Simulation summary

We ran SevenNet-l3i5+D3(BJ) (machine-learned potential) on the (100) surface of MgCd2O3 (Cmc21) (10.5 Å film) and found that its γ_surf is 1.04 J/m^2.

We ran r²SCAN+SOC on NiAgCu2In2 (P3m1, No. 156) and found that its DOS within ~0.4 eV of EF is 0.339 states/eV per atom.

When a neutral tellurium monovacancy (7-fold site) in Na2PtTe2 (Cmc21, No. 36) (30-atom simulation cell, with respect to the elemental phases) is calculated with HSE (remark: doubtful: it includes the strain energy of another functional's geometry), the defect formation enthalpy ΔHf is 2.72 eV.

We ran r²SCAN on Zr4MoGe3 (I4/mcm, No. 140) and found that its DOS within ~0.4 eV of EF is 0.557 states/eV per atom, its shear modulus (VRH average) is 76.15 GPa, its VRH-averaged elastic modulus E is 195.0 GPa, its elastic stiffness constant C11 is 280.1 GPa, its elastic stiffness constant C12 is 108.7 GPa and its elastic stiffness constant C13 is 70.96 GPa.